Formula  Symmetry  Case  Theory  Remark  Result
surface reaction Ru(CO)$_5$(ad) → Ru(CO)$_4$(ad) + CO(ad) on Al-terminated RuAl(100) after deposition of 14.9 Al atoms/nm²  -  supercell area of 1.61 nm²  rev-vdW-DF2  this method missed its lab check on clean surfaces' barriers; an adsorbed state may be short-lived; the surface itself rearranges; the layer is metastable; further bonds break past the saddle  forward barrier E$_a$,fwd, referenced to the adsorbed reactant 0.20 eV
m-zirconium dioxide  -  Zr-site Tc, N↑ − N↓ equivalent to 0 μB at q = +3 and 1 μB at q = +2  HSE06  the host also self-traps holes; such energies were too low in their lab check  Franck-Condon photoionization energy for hole release from charge +3 1.60 eV
interstitial H near the interface of Al2SiO5 on GaN(0001)  -  0.3 Å into the GaN from interface 2, the N face, (000-1), of GaN against Al2SiO5, bonded to 1 N at charge +1, bonded to 1 Si at charge -1  HISS  one site in one model; a metastable level in HSE06; the H stays a proton, with its electrons on the stack's own atoms; the same calculation in HSE06 missed its lab check  +1/0 CTL relative to the GaN VBM 4.01 eV; 0/-1 CTL relative to the GaN VBM 2.79 eV
(101) face of α-cristobalite SiO$_2$ bearing 2.4 –OSi(CH3)3 and 2.4 –OH groups per square nanometer  -  band of the symmetric Si-C stretch of CH3 bonded to Si (one mode per cell) at the reacting site after the step O-H* + SiMe3(NMe2) → O-SiMe3* + HNMe2, 1.6 nm² surface cell  PBEsol  not checked against measurements; one of several forms of this termination; the product may have lower forms; less sure, as it couples to atoms that were held  IR intensity per cell with the field normal to the surface 4.7 km/mol
amorphous In-Zn-O with In:Zn = 2:1  -  In atom (bonded to 5 O; 3.57 Å from the defect) at interstitial H (charge +1; as a hydroxyl; nearest metals Zn at 2.5 Å, In at 2.6 Å, In at 2.7 Å, In at 3.1 Å and Zn at 3.1 Å)  HSE06 on r²SCAN geometries  such values missed their lab check, which had only other elements; a learned potential made the glass; includes a lasting rearrangement of the glass  ¹¹⁵In quadrupole coupling C_Q (eQV_zz/h) 294 MHz
the reaction SiHI* → SiI* + H* on Mo/Si-terminated tetragonal MoSi2(110)  -  -  r²SCAN+rVV10//rev-vdW-DF2  not checked against measurements  energy change of the surface reaction, each species adsorbed on its own -0.15 eV
amorphous Ga-Zn-O with Ga:Zn = 1:5  -  Zn atom (neighbours O at 1.94, 1.95 and 2.01 Å; H at 1.61 Å; nearest metal Zn at 2.93 Å; 1.61 Å from the defect) at interstitial H (charge -1; as H on metal; nearest metals Zn at 1.6 Å, Ga at 1.7 Å, Ga at 3.1 Å, Zn at 3.2 Å and Zn at 3.4 Å)  LAK on r²SCAN geometries  such values missed their lab check; a learned potential made the glass; usually not the lowest form at this charge  ⁶⁷Zn quadrupolar coupling constant C_Q -10.1 MHz; η$_Q$ 0.27
aqueous GeH$_2$(SiH$_3$)-SiH$_3$ + F⁻ reaction (Ge–Si cleavage, SiGe cluster model)  -  reactants plus 4 explicit H2O, etchant conc. 1 M, direct non-adduct route  ωB97M-V/C-PCM//B3LYP-D4  this method missed its lab check; ωB97M-V's barriers for Ge and SiGe are far above those from measured etch rates  free energy of activation ΔG$_{act}$ (25 °C, max. rise from reactants or any prior minimum) 163.8 kJ/mol; log10 k (Eyring, per bond, k in s⁻¹, 25 °C, 1 M etchant) -15.9
Si vacancy decorated with 3 H atoms near the interface of HfO$_2$ on Si(001)  -  3.1 Å inside the Si from interface 1, where its top (001) surface meets HfO$_2$  r2SCAN  one site in one model; includes a wider rearrangement of the stack; its rebonding leaves an atom further out short of a bond; not checked against measurements  binding energy of 3 H atoms with respect to free atoms, positive for bound, Fermi level at the Si valence-band edge 7.96 eV; energy gained on binding 3 isolated hydrogen atoms, Fermi level at mid-gap of Si 8.63 eV
orthorhombic Sb2Se3  Pnma  interstitial K  DD-RSH-CAM  -  nearest-neighbour distance d$_{NN}$ of K (neighbour: Se), charge +1 3.01 Å
near-interface Ga vacancy in a pseudomorphic Al$_{0.5}$Ga$_{0.5}$N/GaN(0001) heterostructure  -  6.0 Å into the Al0.5Ga0.5N from interface 2, the N face, (000-1), of GaN against Al0.5Ga0.5N, at a site bonded to 4 N, Fermi level at the VBM of GaN, against α-Ga  r2SCAN  one site in one model; the defect moves or rebonds away from this site; not converged with the cell's size; not checked against measurements  ΔH$_f$ (q = +4) 8.93 eV
the reaction Ir(EtCp)(cod)* → Ir(cyclo[C(CHCH3)CHCHCHCH])(cod)* + H* on Ir(211) precovered with 1.1 (EtCp) per nm²  -  1.82 nm² cell, cod: 1,5-cyclooctadiene  RPBE//rev-vdW-DF2  the layer rearranges into a higher form than its reference, and a lower one may exist; the search may have missed a lower arrangement of the layer; any barrier to entering the layer is left out  E$_{TS}$ − E(gas-phase reactant) 1.18 eV
AlN (10$\bar{1}$0) surface, NH$_2$:Al = 1:1 and H:N = 1:1 in the top layer, NH$_2$ on Al and H on N  -  reaction N-H* + N-Ga(NH2)2* → (N)2Ga(NH2)* + NH3 (condensation; following N-H* + GaMe3 → N-GaMe2* + CH4 and then N-GaMe2* + NH3 → N-GaMe(NH2)* + CH4 and then N-GaMe(NH2)* + NH3 → N-Ga(NH2)2* + CH4; the grafted Ga is bonded to one N and one NH2 of the surface), 0.93 nm² supercell  r²SCAN+rVV10  -  transition-state interatomic distance of the H–N bond made in the reaction 1.35 Å; transition-state interatomic distance of the N–H bond broken in the reaction 1.28 Å; transition-state interatomic distance of the Ga–N bond broken in the reaction 1.99 Å; lower bound on ν$_{imag}$ at the transition state 1006 cm⁻¹
amorphous Ga-Zn-O with Ga:Zn = 5:1  -  Zn atom (neighbours O at 1.90, 1.93, 1.95 and 2.36 Å; H at 1.74 Å; nearest metal Ga at 2.96 Å; 1.74 Å from the defect) at an O vacancy holding two H (charge +1; as two H on metals; the missing O was bonded to 2 Ga and 1 Zn; nearest metals Ga at 1.8 Å, Ga at 2.2 Å, Zn at 2.3 Å, Ga at 2.9 Å and Ga at 3.2 Å)  r2SCAN  a learned potential made the glass; the structure isn't a minimum in HSE06; the isotropic part lacks core polarization; this form is never the stable one in HSE06  isotropic part of the ⁶⁷Zn hyperfine interaction -42.6 MHz; smallest-magnitude principal value of the ⁶⁷Zn hyperfine tensor -16.7 MHz; intermediate-magnitude principal value of the ⁶⁷Zn hyperfine tensor -52.9 MHz; ⁶⁷Zn hyperfine coupling A$_{zz}$ (largest-magnitude principal value) -58.2 MHz
YAG (Y3Al5O12)  Ia-3d  Cr on Y's site  r²SCAN with HSE06 band edges  this method missed its lab check on levels  ZPL (h⁺ capture at q = -1) 4.26 eV; Franck–Condon relaxation energy on hole trapping by the -1 charge state 1.46 eV; avg. phonon energy (h⁺ capture at q = -1) 48 meV; lower bound on the HR factor for hole capture at charge -1 30.3; classical energy barrier for hole capture by multiphonon emission at charge -1 1.35 eV; luminescence band width at 300 K for capture of a hole by the defect with charge -1 0.73 eV
an extra Zn atom in amorphous SiBCN with 8% H  -  charge 0, mean over cells  HSE06 on r²SCAN geometries  not checked against measurements; the glass is a bond-switching model; the guest binds to a flaw of the glass in some cells  barrier to diffuse 10 Å from its lowest-energy site 3.33 eV
Ge(111), with one H on each top Ge atom  -  etch step (*Ge)GeBr3 + HF(g) + H2O(g) → *GeH + GeBr3F(g) + H2O(g) (HF breaking the last Ge-Ge back bond, with H2O as the proton's relay), 1.25 nm² cell  HSE06-D3(BJ)//r²SCAN+rVV10  not checked against measurements  ΔE$_{ads}$ of the co-adsorbed reactant pair (negative if favorable) -0.78 eV; ΔE (separated reactants → separated products) 0.94 eV; reaction energy from separated reactants to adsorbed products 0.29 eV; ΔE$_{des}$ for removal of both gas-phase products 0.66 eV
bare (0001)-oriented cobalt surface  -  C atom (bonded to 3 H and N; one of 2 alike) of intact adsorbed HNMe2, 1.19 nm⁻² coverage  r²SCAN ΔSCF on r²SCAN+rVV10 geometries  its lab check passed, but had no case like this  BE(C 1s) relative to the Fermi edge with single-line experimental calibration 285.67 eV
ordered In$_{0.75}$Al$_{0.25}$As  P$\bar{4}$3m, cubic  As-site Br, ordered structure, atoms exchanged with the bulk elements  rev-vdW-DF2 with HSE06 band edges  not checked against measurements  ΔH$_f$ (E$_F$ = E$_{VBM}$ + E$_g$/2) 0.09 eV; lowest-formation-energy charge state at midgap 2 e
ZrCl$_4$ adsorption complex on clean Re(0001)  -  molecular adsorbate, areal density 0.95 nm⁻²  vdW-DF2  -  shortest bond from adsorbate Zr to surface Re 2.83 Å
gaseous InMe(OH)2  -  name: dihydroxo(methyl)indium  binary-encounter-Bethe (BEB) theory on Hartree-Fock orbitals with an ωB97M-V threshold  this method missed its lab check  maximum total electron-impact ionization cross section 10.2 Å²
the gas-phase protolysis MoO2I2 + (CH3)3CNH2 → MoO2((CH3)3CNH)I + HI  -  -  ωB97M-V//ωB97X-D3(BJ)  -  Eckart tunneling coefficient of the highest-lying transition state at 100 °C 1.8; Eckart tunneling coefficient of the highest-lying transition state at 200 °C 1.4; Eckart tunneling coefficient of the highest-lying transition state at 300 °C 1.3; Eckart tunneling coefficient of the highest-lying transition state at 400 °C 1.2
initially bare monoclinic HfO2(-111), after adding 10.7 HF per nm²  -  one impact of a neutral 25 eV Ar atom, normal incidence at 0 K, aimed 0.1 Å off the highest Hf, the path missing an F 1.5 Å above the top by 1.08 Å and a second F 0.9 Å above the top by 1.79 Å  r²SCAN molecular dynamics  the total energy wasn't well conserved; one trajectory, not a mean  peak recoil kinetic energy of any single O atom in the slab 1.47 eV; peak recoil kinetic energy of any single Hf atom in the slab 4.75 eV; peak recoil kinetic energy of any single F atom in the slab 9.08 eV; peak recoil kinetic energy of any single H atom in the slab 0.55 eV
C  Fd-3m  Be on C's site next to O on C's site, in its lowest form at each charge  HSE06  -  lowest diagonal component of the elastic dipole tensor in its principal axes, for charge state -2 and a Fermi level at the valence band edge (positive if it swells the crystal) 6.1 eV; intermediate principal value of the force dipole tensor (elastic dipole, positive for dilation of the crystal) in the -2 charge state, E$_F$ at the valence band top 8.2 eV; largest principal value of the elastic dipole tensor in charge state -2 with the Fermi level at the VBM (positive for lattice expansion) 39.7 eV